Simulation summary

PBEsol gives PbTe2Zn (P-4m2, No. 115) (remark: doubtful: the cell is unstable against strain in DFT) an elastic constant C11 of 46.82 GPa, an elastic constant C12 of 21.19 GPa, an elastic constant C13 of 34.49 GPa, an elastic constant C33 of 62.84 GPa and an elastic constant C44 of -19.30 GPa.